Crystal & Space group & Case & Theory & Remark & Result \\
\hline
Pd$_{0.75}$Ir$_{0.25}$Si & Pnma & random substitutional alloy & DFT (r2SCAN) & - & formation enthalpy -0.60 eV per atom \\
monoclinic GeS & P2$_1$/m & Li replacing Ge (LiGe), in the growth limit that most favours this defect & r²SCAN+rVV10 with HSE06 band edges & The perfect crystal gains by a distortion that a defect or a carrier set off in another calculation, so it is probably unstable at 0 K, and these numbers are for the undistorted form & energy of defect formation with the Fermi level at the gap centre 0.40 eV \\
hexagonal GaMnSm$_3$S$_7$(10$\bar{1}$0) surface & P6$_3$ & half a layer of Mn termination above 2 S & DFT (r2SCAN) & 4f moments left out & atom-projected moment m of the Mn atoms closest to the surface 3.94 μ_B \\
orthorhombic ZrUCsTe$_5$(011) surface & Pmma & Te termination above U & r²SCAN+rVV10 & - & atom-projected moment m of the U atoms closest to the surface 2.39 μ_B \\
cubic InAuZr(311) surface & F$\bar{4}$3m & Au termination above Zr, from the bulk band edges & DFT (r2SCAN) & - & electron affinity (EA) 3.44 eV \\
wurtzite MgTe & - & Sc replacing Mg (ScMg) & hybrid DFT (HSE06) & - & (0/1+) defect level above the top of the valence band 2.31 eV; (0/1+) defect level below the bottom of the conduction band 1.07 eV \\
Al2GeSe & I-42d & N on Se's site, in the growth that favours it most & r²SCAN with HSE06 band edges & - & energy of formation for net charge 0 with the electron chemical potential at the VBM 2.93 eV; energy of formation for net charge -1 with the electron chemical potential at the VBM 2.98 eV \\
trigonal TeSe$_2$ & P$\bar{3}$m1 & - & r²SCAN+rVV10 & - & layer exfoliation energy 20.6 meV/Å^2; exfoliation energy per atom 92 meV atom⁻¹; ionization potential (IP) of the isolated layer 5.73 eV \\
cristobalite-type BAsO$_4$ & I$\bar{4}$ & vacant B site (VB) & r²SCAN with HSE06 band edges & further charges may be stable & unpaired-electron count n$_{unp}$ at a net charge of +2 1; unpaired-electron count n$_{unp}$ at a net charge of +1 0.00; unpaired-electron count n$_{unp}$ at a net charge of 0 1; unpaired-electron count n$_{unp}$ at a net charge of -2 1; unpaired-electron count n$_{unp}$ at a net charge of -3 0.00 \\
hexagonal Sc$_2$O$_2$S(10$\bar{1}$2) surface & P6$_3$/mmc & Sc termination above O & DFT (r2SCAN) & - & surface energy γ 1.43 J/m² \\
cubic Al$_3$InAs$_4$ & P$\bar{4}$3m & neutral vacant In site (VIn), under indium-rich conditions & DFT (r2SCAN) & - & E$_f$ 4.11 eV \\
hP16-WB3 & P63/mmc & (11-22) surface, ending in 3 B over 2 W & DFT (r2SCAN) & - & isotropic part of the surface stress tensor (positive for tension) 2.0 N/m \\